Simulation summary

At the DFT (PBEsol) level, NaOsO3 (R-3c) shows an E_form of -1.32 eV atom⁻¹.
At the PET-OMat-S (machine-learned potential) level, CdSn3Se4 (P4/mmm) shows an E_form of -0.44 eV atom⁻¹.